First-principles data

At the HSE06 hybrid DFT level, interstitial H near the interface of Hf0.5Zr0.5O2/SiO2 on Si(001) (1.0 Å into the Si from interface 1, the upper (001) face of Si against SiO2, bonded to 2 Si at charge +1, bonded to 1 Si at charge -1, Fermi level at the VBM of Si, against H2 molecules) (remark: one site in one model; not converged with the cell's size; its depth differs with its charge; not checked against measurements) shows an E^f (q = -1) of 2.00 eV.
At the PBEsol on HSE06 geometries level, the vacancy–vacancy complex (Vac_Hf–Vac_O) in zircon-type HfSiO4 (charge -3, spin 1/2, about Cs symmetry, nucleus: O with 1 Si at 1.60 Å and 1 Hf at 1.97 Å, 4.0 Å from the atom with the most spin) shows a ¹⁷O isotropic hyperfine coupling constant of -1.77 MHz, an anisotropic ¹⁷O hyperfine coupling constant b (A∥ = a + 2b) of -1.60 MHz, a ¹⁷O C_Q of -3.25 MHz and a Voronoi atomic spin population ρ of 0.020 electrons.
At the RPBE on rescaled r2SCAN geometries level, interstitial O in WC in P-6m2 (under 1 bar each of H2O and H2, if no compound forms) (remark: not checked against measurements) shows a log10 of the oxygen solubility (atoms per host atom) at 100 °C of -66.6, a log10 of the oxygen solubility (atoms per host atom) at 400 °C of -38.2 and a log10 of the oxygen solubility (atoms per host atom) at 800 °C of -24.9.
According to HSE06 hybrid DFT, (Mg, W)-codoped w-AlN with Mg on 12.5% and W on 4.17% of cation sites (stress-free, one quasi-random Al40Mg6W2N48 cell) (remark: not checked against measurements) has a unit-cell edge length a of 3.159 Å and a c-axis length of 4.992 Å.
At the r2SCAN ΔSCF level, an Al atom (bonded to 7 Ti at 2.80 to 3.05 Å and 1 Hf at 3.36 Å; in the electrode's outer plane) in a stack of monoclinic HfO2(001) sandwiched between Ti3AlC(001) electrodes (remark: atoms' shifts narrowly missed their lab check; one small model of the interface; the stack's own moments are left out) shows a Fermi-level-referenced Al 2p binding energy (calibrated with one measured line) of 72.21 eV.
According to r2SCAN + Boltzmann transport with a constant mean free path, Nb2Se in C2/m (r2SCAN structure, axes b < c < a) (remark: not checked against measurements) has a transverse Lorentz-force magnetoresistance Δρ/ρ (mean over three axes, B × MFP = 100 T nm) of 3.8 %, a transverse Lorentz-force magnetoresistance Δρ/ρ (mean over three axes, B × MFP = 1000 T nm) of 93 %, a longitudinal orbital magnetoresistance Δρ/ρ at Bℓ = 100 T nm, averaged over three axes of 1.8 % and a longitudinal orbital magnetoresistance Δρ/ρ at Bℓ = 1000 T nm, averaged over three axes of 42 %.
At the HSE06 + Boltzmann transport with a constant mean free path level, Cs2AgAuCl6 in Fm-3m, No. 225 (r2SCAN structure) (remark: not checked against measurements; without dispersion, so weakly bound layers or chains may lie too far apart) shows a transverse Lorentz-force magnetoresistance Δρ/ρ (mean over three axes, B × MFP = 100 T nm) of 2.3 %, a transverse Lorentz-force magnetoresistance Δρ/ρ (mean over three axes, B × MFP = 1000 T nm) of 47 %, a longitudinal orbital magnetoresistance Δρ/ρ at Bℓ = 100 T nm, averaged over three axes of 0.54 % and a longitudinal orbital magnetoresistance Δρ/ρ at Bℓ = 1000 T nm, averaged over three axes of 8.7 %.
At the ωB97M-V//ωB97X-D3(BJ) level, gaseous Mo(CO)3(SMe2) (name: tricarbonyl(dimethyl sulfide)molybdenum) (remark: not checked against measurements) shows an adiabatic electron affinity (EA_a) of 0.86 eV.
According to PBEsol on rescaled r2SCAN geometries, a free-standing (100) slab, 1.15 nm thick, of ZrN in Fm-3m, No. 225 (5 atomic layers, 300 K, current along [011]) (remark: not checked against measurements) has a ballistic electrical conductance per unit transverse length of 15.2 G₀/nm, a Sharvin conductance per unit cross section G_Sh/A of 1.04 ×10¹⁵ S/m², a ballistic conductance per unit area normalised by its bulk value of 0.906 and a bulk-normalized conductivity (CRTA, same τ as bulk) of 0.803.
At the HSE06 hybrid DFT level, V_O + N near the interface of a-Al2O3 on a-InGaZnO4 (0.4 Å into the amorphous Al2O3 from interface 2) (remark: one site in one model) shows a total spin magnetisation in charge state +2 of 1 Bohr magnetons, a closest-neighbor bond length of the N atom, to O, charge state +2 of 1.325 Å, a Q(N) from IAO analysis, charge state +2 of -0.36 e and a maximum Hirshfeld spin moment on a single atom (N), charge state +2 of 0.54 Bohr magnetons.
At the r2SCAN+rVV10 level, polar o-ZrO2 with 6.25% of the cations replaced by Ce ((001) film at +1% biaxial strain, one quasi-random Zr30Ce2O64 cell, uniform polarization reversal through the tetragonal structure) shows a mean distance moved by the anions relative to the cations of 0.536 Å and a path-averaged dynamical charge of the anion of -1.92 e.
According to ωB97M-V//ωB97X-D3(BJ), gaseous Ga(OSiH3) (name: (siloxo)gallium) has a Ga 4s contribution to the orbital from which the electron is removed in vertical ionisation of 61 %, an O 2p contribution to the orbital from which the electron is removed in vertical ionisation of 15 %, a Ga 4p contribution to the orbital from which the electron is removed in vertical ionisation of 13 %, a Si 3p contribution to the orbital from which the electron is removed in vertical ionisation of 4 % and a hole-orbital RMS radius (vertical ionisation) of 1.7 Å.